Computed values

crystal  space group  theory  result
Co6Nb3Ta4  R-3m  r2SCAN meta-GGA  mean Bader basin volume (Ta) 15.5 Å³; mean Bader basin volume (Nb) 14.4 Å³; mean Bader basin volume (Co) 13.2 Å³
Pd3CdO4  Pm-3n  r2SCAN meta-GGA  mean Bader basin volume (Cd) 13.3 Å³; mean Bader basin volume (Pd) 14.2 Å³; mean Bader basin volume (O) 9.9 Å³